| compound | symmetry | system | theory | remark | result |
|---|---|---|---|---|---|
| BiSbIn2O6 | #31 | [001] axis strained uniaxially by +1% | DD-RSH-CAM+SOC | - | calculated band gap 3.4 eV |
| NbCo2Cu | #123 | - | SevenNet-0 (machine-learned potential) | doubtful: it relaxed to a cell whose proportions differ from the given one's by over 8% | formation energy 0.0 eV per atom |
| In3AlSb2As2 | #160 | under biaxial strain of +2.4% in the (0001) plane | MACE-MPA-0 (machine-learned potential) | - | volume 32 Å³ per atom |
| RbCsAg3AuSb2 | #8 | - | optB86b-vdW | - | formation energy -0.1 eV per atom |
| In3Al4P7 | #160 | [1-100] axis strained uniaxially by +1.2% | PET-OMAD-S (machine-learned potential) | - | volume 23 Å³ per atom |
| Bi2SeS | R3m | - | MACE-MPA-0 (machine-learned potential) | - | formation energy -0.2 eV per atom |
| In7AlN8 | #156 | - | DFT (PBEsol) | - | lowest optical phonon at the zone centre (negative if imaginary) 38.02 cm⁻¹ |
| Ca2TeO | P4/mmm | - | DFT (r2SCAN) | - | density 3.750 g/cm³; mean distance to the nearest neighbour 2.915 Å; mean distance from O to its 6 nearest neighbours 2.915 Å; mean distance from Te to its 6 nearest neighbours 2.915 Å |